Calculated properties

formula	space group	system	functional	remark	result	measured
Pb₂Cd₂SSe₃	R3m	-	MACE-MPA-0 (machine-learned potential)	without LO-TO splitting	highest Γ-point phonon frequency 200 1/cm	-
Ag₂ClI	P3m1	+1.5% uniaxial strain along [11-20]	DFT (LDA)	-	volume per atom 28 A^3/atom	-
SnGeSi₄C₄	Cm	-	DFT (r2SCAN)	-	DOS within ~0.2 eV of E_F 0.079 states/eV per atom	-
VFeNi₂	P4/mmm	+1% biaxial strain in the (001) plane	DFT (PBEsol)	doubtful	DOS within ~0.2 eV of E_F 0.822 states/eV per atom; average band velocity magnitude at E_F 1.870 10⁵ m/s; spin polarisation near the Fermi level -88.94 %; largest atomic spin magnetic moment 1.565 μB; strain-induced change in total energy 1.926 meV atom⁻¹; mean biaxial stress (tension positive) 2.972 GPa	-
RuIrCo4	C2/m	-	SevenNet-l3i5 (machine-learned potential)	-	Hill-averaged shear modulus G_H 96.85 GPa; Hill-averaged Young's modulus 254.5 GPa; isotropic Poisson ratio (VRH) 0.314; polycrystalline longitudinal sound velocity 5.591 km s⁻¹; transverse acoustic velocity v_T in polycrystalline form 2.913 km s⁻¹; Debye temperature from elastic wave velocities 414.6 K	-
Ti₃Pt₁₂Cu	P4/mmm	-	r2SCAN+rVV10	-	DOS within ~0.4 eV of E_F 0.553 states/eV per atom	-
Ir4Mg3Si	I4/mmm	on the lattice of Ir4Zn3Si	PET-MAD-S 1.6 (machine-learned potential)	-	bulk elastic modulus 221 GPa	-
Ti4Co3IrP4	P-43m	on the lattice of Ti4Co3IrAs4	RS-DDH	-	strong-absorption onset (α = 10 μm⁻¹) 2.164 eV; reflectance R at λ = 589 nm 50.57 %; real refractive index (589 nm) 5.910; extinction coefficient κ (λ = 589 nm) 0.287; real refractive index (193 nm) 1.949; extinction coefficient κ (λ = 193 nm) 2.368	-
MnNi5	P-62m	-1.5% biaxial strain in the (0001) plane	hybrid DFT (HSE06)	-	net magnetization 1.3 μ_B/atom	-
Y₂IrPd₃	R3̄m	at 8 GPa	r2SCAN+SOC	-	DOS within ~0.2 eV of E_F 0.724 states/eV per atom	-
T′-La₂CuO₄	-	-0.8% biaxial strain in the (100) plane	DFT (PBEsol)	-	DOS within ~0.2 eV of E_F 0.133 states/eV per atom; strain-induced change in total energy 1.311 meV atom⁻¹; mean biaxial stress (tension positive) -1.684 GPa	-
La₄PtCu₂Pd	Pmm2	-	OFR2	-	calculated energy gap 0.0 eV	-
GaIn₄As₂Sb₃	I4̄m2	+2% uniaxial strain along [100]	DFT (r2SCAN)	-	unit-cell edge length c 30.99 angstrom; theoretical density 5.512 g/cm³; mean nearest-neighbour (NN) spacing 2.711 angstrom; shortest Ga nearest-neighbour distance 2.559 angstrom; longest Ga bond length in the first coordination shell 2.584 angstrom; average transverse strain -0.563 %	-
Zr₃Pd₄Si₄	Immm	-	MACE-MPA-0 (machine-learned potential)	-	Hill-averaged shear modulus G_H 79.01 GPa; Hill-averaged Young's modulus 204.0 GPa; isotropic Poisson ratio (VRH) 0.291; polycrystalline longitudinal sound velocity 5.970 km s⁻¹; transverse acoustic velocity v_T in polycrystalline form 3.243 km s⁻¹; Debye temperature from elastic wave velocities 424.8 K	-
SnGe4Se3Te2	I4mm	-	MACE-MPA-0 (machine-learned potential)	-	softest optical mode frequency at q = 0 (negative if unstable) -79.42 1/cm	-
Ga₄Al₃Sb₂As₅	Imm2	-	LAK	doubtful: it includes the strain energy of another functional's geometry	enthalpy of formation -0.4 eV atom⁻¹	-
SrIn₄Ge₃	P4/mmm	-	MS-PBEl	-	volume per atom 26 A^3/atom	-
ZnPbO₃	R32	R32 order with 71% unlike pairs	MACE-MPA-0 (machine-learned potential)	-	relative energy E_rel (reference: R3c ordering) 23.18 meV atom⁻¹	-
MgMoF₆	P3̄1c	-	CHGNet 0.3.0 (machine-learned potential)	without LO-TO splitting	highest Γ-point phonon frequency 579 1/cm	-
Ta₂Ni₃PdAu₂	Ibam	Ibam order with 50% unlike pairs	DFT (r2SCAN)	-	DOS within ~0.4 eV of E_F 0.707 states/eV per atom; relative energy E_rel (reference: C222 ordering) -6.663 meV atom⁻¹	-
CoCrRhSe4	Cm	spins up-up-down	DFT (PBEsol)	-	net magnetization 0.1 μ_B/atom	-
Na₂Cd₂GeSn	P6̄m2	-	SevenNet-l3i5 (machine-learned potential)	-	softest optical mode frequency at q = 0 (negative if unstable) -53.74 1/cm	-
C₃I₃N₃	R3̄c	at 3 GPa	DFT (LDA)	doubtful	directionally averaged hole effective mass (harmonic mean) 1.022 m0	-
MoSn₂S₂Se₄	P3m1	-	r2SCAN+rVV10	-	lattice constant a 3.639 angstrom; unit-cell edge length c 18.27 angstrom; theoretical density 5.655 g/cm³; mean nearest-neighbour (NN) spacing 2.599 angstrom; shortest Sn nearest-neighbour distance 2.572 angstrom; longest Sn bond length in the first coordination shell 2.662 angstrom	-
ScTiCoIn	P4mm	-	PET-OMat-S (machine-learned potential)	-	enthalpy of formation -0.3 eV atom⁻¹	-
CaFe₂C₂	I4/mmm	-	DFT (r2SCAN)	-	DOS within ~0.2 eV of E_F 0.504 states/eV per atom	-
RbAgSiCl₆	P312	-	DFT (r2SCAN)	-	calculated energy gap 3.1 eV	-
HT-TiPtGe	Pnma	-	PET-OMat-S (machine-learned potential)	without LO-TO splitting	highest Γ-point phonon frequency 288 1/cm	-
Y₃MnAl₃Pb₂	P6̄2m	-	MS2	-	calculated energy gap 0.0 eV	-
Na₃Ag₃As₂	R3̄m	-	DFT (r2SCAN)	-	electron effective mass 0.20 m0	-
FeNi₂Ga	I4/mmm	on the lattice of FePt2Ga	v2-sregTM	-	net magnetization 1.0 μ_B/atom	unstrained FeNi2Ga (orthorhombic martensite): saturation moment per atom 0.792 μB (5 K)
PbNbF₆	Fm3̄m	-	PET-MAD-S 1.6 (machine-learned potential)	without LO-TO splitting	highest Γ-point phonon frequency 606 1/cm	-